Computed values

According to HSE06, scheelite SrWO4 (I41/a) has a κ<sub>L</sub> along the highest-κ<sub>L</sub> direction (BTE, HSE06, 300 K) of 2.60 W m⁻¹ K⁻¹.
At the HSE06 level, ScAsTe (No. 129) (temperature: 300) (remark: without scattering by electrons; metallic, and in good metals electrons carry most of the heat; the lattice part leaves out scattering by electrons, so may be too high) shows a κ<sub>L</sub> along the highest-κ<sub>L</sub> direction (BTE, HSE06, 300 K) of 4.63 W m⁻¹ K⁻¹, an isotopically pure mean κ<sub>L</sub> at 300 K (HSE06, BTE) of 3.64 W m⁻¹ K⁻¹, a lattice contribution to the a-axis thermal conductivity at 300 K (HSE06 + BTE) of 4.63 W m⁻¹ K⁻¹, a lattice thermal conductivity along the b axis at 300 K from the Boltzmann transport equation with HSE06 of 4.63 W m⁻¹ K⁻¹ and a c-axis lattice thermal conductivity at 300 K from the Boltzmann transport equation with HSE06 of 1.53 W m⁻¹ K⁻¹.
At the HSE06 level, beta′-MoO3 (P21/c) shows a κ<sub>L</sub> along the highest-κ<sub>L</sub> direction (BTE, HSE06, 300 K) of 7.51 W m⁻¹ K⁻¹ and a Δκ<sub>L</sub>/κ<sub>L</sub> from natural to isotopically pure composition (HSE06, 300 K) of 1.19 %.
According to HSE06+D3, AsS<sub>2</sub> (No. 5) (temperature: 300) has a κ<sub>L</sub> along the highest-κ<sub>L</sub> direction (BTE, HSE06, 300 K) of 3.01 W m⁻¹ K⁻¹, an isotopically pure mean κ<sub>L</sub> at 300 K (HSE06, BTE) of 1.84 W m⁻¹ K⁻¹, a Γ<sub>4ph</sub>/Γ<sub>total</sub> of heat-carrying modes (300 K, BTE, HSE06) of 13.6 %, a phonon mean free path at which the normalized cumulative κ<sub>L</sub> reaches 0.5 (BTE with HSE06, T = 300 K) of 17.7 nm, a lattice contribution to the a-axis thermal conductivity at 300 K (HSE06 + BTE) of 3.01 W m⁻¹ K⁻¹ and a lattice thermal conductivity along the b axis at 300 K from the Boltzmann transport equation with HSE06 of 2.00 W m⁻¹ K⁻¹.
At the HSE06 level, Li2BeSiS4 (Pc) (temperature: 300) shows a κ<sub>L</sub> along the highest-κ<sub>L</sub> direction (BTE, HSE06, 300 K) of 13.83 W m⁻¹ K⁻¹, an isotopically pure mean κ<sub>L</sub> at 300 K (HSE06, BTE) of 13.53 W m⁻¹ K⁻¹, a Γ<sub>4ph</sub>/Γ<sub>total</sub> of heat-carrying modes (300 K, BTE, HSE06) of 8.1 %, a phonon mean free path at which the normalized cumulative κ<sub>L</sub> reaches 0.5 (BTE with HSE06, T = 300 K) of 134.4 nm, a lattice contribution to the a-axis thermal conductivity at 300 K (HSE06 + BTE) of 13.26 W m⁻¹ K⁻¹ and a lattice thermal conductivity along the b axis at 300 K from the Boltzmann transport equation with HSE06 of 13.01 W m⁻¹ K⁻¹.
At the HSE06 level, chalcopyrite zinc silicon phosphide (No. 122) (temperature: 300) shows a κ<sub>L</sub> along the highest-κ<sub>L</sub> direction (BTE, HSE06, 300 K) of 28.00 W m⁻¹ K⁻¹, an isotopically pure mean κ<sub>L</sub> at 300 K (HSE06, BTE) of 28.46 W m⁻¹ K⁻¹, a Γ<sub>4ph</sub>/Γ<sub>total</sub> of heat-carrying modes (300 K, BTE, HSE06) of 5.9 %, a phonon mean free path at which the normalized cumulative κ<sub>L</sub> reaches 0.5 (BTE with HSE06, T = 300 K) of 521.5 nm, a lattice contribution to the a-axis thermal conductivity at 300 K (HSE06 + BTE) of 27.19 W m⁻¹ K⁻¹ and a lattice thermal conductivity along the b axis at 300 K from the Boltzmann transport equation with HSE06 of 27.19 W m⁻¹ K⁻¹.
According to HSE06, AlCrO3 (R-3) (temperature: 300) (remark: without scattering by spins) has a κ<sub>L</sub> along the highest-κ<sub>L</sub> direction (BTE, HSE06, 300 K) of 33.49 W m⁻¹ K⁻¹, an isotopically pure mean κ<sub>L</sub> at 300 K (HSE06, BTE) of 32.57 W m⁻¹ K⁻¹, a lattice contribution to the a-axis thermal conductivity at 300 K (HSE06 + BTE) of 31.79 W m⁻¹ K⁻¹, a lattice thermal conductivity along the b axis at 300 K from the Boltzmann transport equation with HSE06 of 31.79 W m⁻¹ K⁻¹ and a c-axis lattice thermal conductivity at 300 K from the Boltzmann transport equation with HSE06 of 33.49 W m⁻¹ K⁻¹.
According to HSE06, scandium gallium oxide (Sc<sub>3</sub>GaO<sub>6</sub>) (No. 148) has a κ<sub>L</sub> along the highest-κ<sub>L</sub> direction (BTE, HSE06, 300 K) of 12.65 W m⁻¹ K⁻¹.
At the HSE06 level, yttrium aluminum nitride (YAl<sub>2</sub>N<sub>3</sub>) (No. 36) shows a κ<sub>L</sub> along the highest-κ<sub>L</sub> direction (BTE, HSE06, 300 K) of 21.97 W m⁻¹ K⁻¹.
At the HSE06 level, ZnSeO<sub>3</sub> (zinc selenite) (No. 62) (temperature: 300) shows a κ<sub>L</sub> along the highest-κ<sub>L</sub> direction (BTE, HSE06, 300 K) of 1.55 W m⁻¹ K⁻¹, an isotopically pure mean κ<sub>L</sub> at 300 K (HSE06, BTE) of 1.39 W m⁻¹ K⁻¹, a Γ<sub>4ph</sub>/Γ<sub>total</sub> of heat-carrying modes (300 K, BTE, HSE06) of 18.6 %, a phonon mean free path at which the normalized cumulative κ<sub>L</sub> reaches 0.5 (BTE with HSE06, T = 300 K) of 2.2 nm, a lattice contribution to the a-axis thermal conductivity at 300 K (HSE06 + BTE) of 1.41 W m⁻¹ K⁻¹ and a lattice thermal conductivity along the b axis at 300 K from the Boltzmann transport equation with HSE06 of 1.55 W m⁻¹ K⁻¹.
At the HSE06 level, copper zinc gallium selenide (CuZnGaSe<sub>3</sub>) (No. 8) shows a κ<sub>L</sub> along the highest-κ<sub>L</sub> direction (BTE, HSE06, 300 K) of 7.56 W m⁻¹ K⁻¹.
According to HSE06, magnesium zinc selenide (Mg<sub>4</sub>ZnSe<sub>5</sub>) (No. 4) (temperature: 300, grain: 20) has a κ<sub>L</sub> along the highest-κ<sub>L</sub> direction (BTE, HSE06, 300 K) of 12.77 W m⁻¹ K⁻¹, an isotopically pure mean κ<sub>L</sub> at 300 K (HSE06, BTE) of 12.42 W m⁻¹ K⁻¹, a Γ<sub>4ph</sub>/Γ<sub>total</sub> of heat-carrying modes (300 K, BTE, HSE06) of 14.4 %, a phonon mean free path at which the normalized cumulative κ<sub>L</sub> reaches 0.5 (BTE with HSE06, T = 300 K) of 128.0 nm, a lattice contribution to the a-axis thermal conductivity at 300 K (HSE06 + BTE) of 11.44 W m⁻¹ K⁻¹ and a lattice thermal conductivity along the b axis at 300 K from the Boltzmann transport equation with HSE06 of 12.77 W m⁻¹ K⁻¹.
At the HSE06 level, barium strontium oxide (BaSr<sub>3</sub>O<sub>4</sub>) (No. 221) (temperature: 300) shows a κ<sub>L</sub> along the highest-κ<sub>L</sub> direction (BTE, HSE06, 300 K) of 3.79 W m⁻¹ K⁻¹, an isotopically pure mean κ<sub>L</sub> at 300 K (HSE06, BTE) of 3.80 W m⁻¹ K⁻¹, a Γ<sub>4ph</sub>/Γ<sub>total</sub> of heat-carrying modes (300 K, BTE, HSE06) of 18.7 %, a phonon mean free path at which the normalized cumulative κ<sub>L</sub> reaches 0.5 (BTE with HSE06, T = 300 K) of 21.6 nm, a lattice contribution to the a-axis thermal conductivity at 300 K (HSE06 + BTE) of 3.79 W m⁻¹ K⁻¹ and a lattice thermal conductivity along the b axis at 300 K from the Boltzmann transport equation with HSE06 of 3.79 W m⁻¹ K⁻¹.
According to HSE06, AgHg2AlS4 (I-42m) has a κ<sub>L</sub> along the highest-κ<sub>L</sub> direction (BTE, HSE06, 300 K) of 0.90 W m⁻¹ K⁻¹.
According to HSE06, Be<sub>2</sub>SeS (No. 115) has a κ<sub>L</sub> along the highest-κ<sub>L</sub> direction (BTE, HSE06, 300 K) of 92.94 W m⁻¹ K⁻¹ and a Δκ<sub>L</sub>/κ<sub>L</sub> from natural to isotopically pure composition (HSE06, 300 K) of 34.1 %.
According to HSE06, CdInSbTe (No. 160) has a κ<sub>L</sub> along the highest-κ<sub>L</sub> direction (BTE, HSE06, 300 K) of 6.72 W m⁻¹ K⁻¹ and a Δκ<sub>L</sub>/κ<sub>L</sub> from natural to isotopically pure composition (HSE06, 300 K) of 1.14 %.
At the HSE06 level, ilmenite-type zinc metagermanate shows a κ<sub>L</sub> along the highest-κ<sub>L</sub> direction (BTE, HSE06, 300 K) of 10.08 W m⁻¹ K⁻¹ and a Δκ<sub>L</sub>/κ<sub>L</sub> from natural to isotopically pure composition (HSE06, 300 K) of 1.64 %.
According to HSE06, MgCdSi<sub>2</sub>As<sub>4</sub> (No. 82) has a κ<sub>L</sub> along the highest-κ<sub>L</sub> direction (BTE, HSE06, 300 K) of 10.95 W m⁻¹ K⁻¹ and a Δκ<sub>L</sub>/κ<sub>L</sub> from natural to isotopically pure composition (HSE06, 300 K) of 1.83 %.
At the HSE06 level, Sc<sub>3</sub>GeN<sub>2</sub> (No. 194) (temperature: 300) (remark: without scattering by electrons; metallic, and in good metals electrons carry most of the heat; the lattice part leaves out scattering by electrons, so may be too high) shows a κ<sub>L</sub> along the highest-κ<sub>L</sub> direction (BTE, HSE06, 300 K) of 9.87 W m⁻¹ K⁻¹, an isotopically pure mean κ<sub>L</sub> at 300 K (HSE06, BTE) of 9.44 W m⁻¹ K⁻¹, a lattice contribution to the a-axis thermal conductivity at 300 K (HSE06 + BTE) of 9.87 W m⁻¹ K⁻¹, a lattice thermal conductivity along the b axis at 300 K from the Boltzmann transport equation with HSE06 of 9.87 W m⁻¹ K⁻¹ and a c-axis lattice thermal conductivity at 300 K from the Boltzmann transport equation with HSE06 of 7.40 W m⁻¹ K⁻¹.
At the HSE06 level, magnesium mercury zinc sulfide (MgHgZn<sub>2</sub>S<sub>4</sub>) (No. 121) shows a κ<sub>L</sub> along the highest-κ<sub>L</sub> direction (BTE, HSE06, 300 K) of 5.13 W m⁻¹ K⁻¹.
At the HSE06 level, CdInPSe (No. 31) (temperature: 300) shows a κ<sub>L</sub> along the highest-κ<sub>L</sub> direction (BTE, HSE06, 300 K) of 10.81 W m⁻¹ K⁻¹, an isotopically pure mean κ<sub>L</sub> at 300 K (HSE06, BTE) of 9.34 W m⁻¹ K⁻¹, a Γ<sub>4ph</sub>/Γ<sub>total</sub> of heat-carrying modes (300 K, BTE, HSE06) of 17.0 %, a phonon mean free path at which the normalized cumulative κ<sub>L</sub> reaches 0.5 (BTE with HSE06, T = 300 K) of 240.9 nm, a lattice contribution to the a-axis thermal conductivity at 300 K (HSE06 + BTE) of 10.81 W m⁻¹ K⁻¹ and a lattice thermal conductivity along the b axis at 300 K from the Boltzmann transport equation with HSE06 of 7.65 W m⁻¹ K⁻¹.
At the HSE06 level, magnesium mercury cadmium selenide (MgHgCd<sub>2</sub>Se<sub>4</sub>) (No. 121) shows a κ<sub>L</sub> along the highest-κ<sub>L</sub> direction (BTE, HSE06, 300 K) of 2.52 W m⁻¹ K⁻¹ and a Δκ<sub>L</sub>/κ<sub>L</sub> from natural to isotopically pure composition (HSE06, 300 K) of 0.9 %.
According to HSE06, AlMoO3 (C2/c) (temperature: 300) (remark: without scattering by spins) has a κ<sub>L</sub> along the highest-κ<sub>L</sub> direction (BTE, HSE06, 300 K) of 18.80 W m⁻¹ K⁻¹, an isotopically pure mean κ<sub>L</sub> at 300 K (HSE06, BTE) of 17.97 W m⁻¹ K⁻¹, a lattice contribution to the a-axis thermal conductivity at 300 K (HSE06 + BTE) of 18.80 W m⁻¹ K⁻¹, a lattice thermal conductivity along the b axis at 300 K from the Boltzmann transport equation with HSE06 of 15.96 W m⁻¹ K⁻¹ and a c-axis lattice thermal conductivity at 300 K from the Boltzmann transport equation with HSE06 of 17.95 W m⁻¹ K⁻¹.
At the HSE06 level, zircon-type scandium vanadate (No. 141) shows a κ<sub>L</sub> along the highest-κ<sub>L</sub> direction (BTE, HSE06, 300 K) of 3.57 W m⁻¹ K⁻¹.